Computed values

Calculations on the (101) orthorhombic Ag7Cr8Hf8NaS32 surface (space group Fmm2) with r2SCAN yield a surface energy of 0.68 J/m^2.
With r2SCAN, we obtain for the (001) surface of La4PdCu3 (space group Pmm2) a surface energy of 0.70 J/m^2.
Calculations on the (10-17) surface of MnZrO3 (space group R-3) with r2SCAN yield a surface energy of 0.85 J/m^2.
Calculations on the (001) K2O8V3 fresnoite surface with r2SCAN+U (remark: may be polar) yield a surface energy of 0.41 J/m^2.
Calculations on the (010) orthorhombic CoMn3Sc2 surface (space group Cmcm) with r2SCAN yield a surface energy of 1.66 J/m^2.
Calculations on the (110) surface of CaMn2F6 (space group P42/mnm) with r2SCAN yield a surface energy of 0.55 J/m^2.
Calculations on the (10-11) surface of LaAl2Ge2 (space group P-3m1) with r2SCAN+rVV10 yield a surface energy of 0.89 J/m^2.
With r2SCAN, we obtain for the (20-21) hexagonal Ru3Tc surface (space group P6_3/mmc) a surface energy of 3.19 J/m^2.